First-principles data

| Crystal | Method | Remark | Result |
|---|---|---|---|
| film of trigonal SnS2(0001) on orthorhombic Y3TaO7(110) | r²SCAN+rVV10 | - | work of separation 0.499 J/m²; shortest distance across 2.91 Å; interface dipole -0.0417 eV |
| film of orthorhombic CuTe(001) on monoclinic Te2O5(10-1), fit 2 | r²SCAN+rVV10 | this method failed a lab check: work of separation | work of separation 0.248 J/m² |
| a-HfO2–CrY interface | r²SCAN | a learned potential made the glass | work function of the parted electrode 3.01 eV; unrelaxed work of separation 3.73 J/m² |
| Pm-3n Mo3Si(100) on R-3m MgCN2(01-12) | r²SCAN+rVV10 | - | shortest distance across 2.31 Å; interface dipole 1.65 eV |
| W(110) deposited on VN(110) | r²SCAN+rVV10 | - | work of separation 4.43 J/m²; work of adhesion (at most twice the metal's surface energy) 4.43 J/m²; contact angle 82.4 degrees; spacing 1.62 Å |
| I-42d CuAlTe2(103) on P63/mmc MoTe2(0001), fit 2 | r²SCAN+rVV10 with HSE06 band edges | - | valence offset (film less substrate) -0.552 eV; conduction offset (film less substrate) 0.350 eV |
| Ir(111) on BaWO4(101) (scheelite structure) | r²SCAN+rVV10 | this method failed a lab check: a work of adhesion's change between two substrates | work of separation 0.610 J/m²; work of adhesion (at most twice the metal's surface energy) 0.609 J/m²; contact angle 142 degrees |
| film of rhombohedral RbHoS2(0001) on hexagonal BN(0001) | r²SCAN+rVV10 | - | work of separation 0.172 J/m²; shortest distance across 3.55 Å; interface dipole -0.157 eV |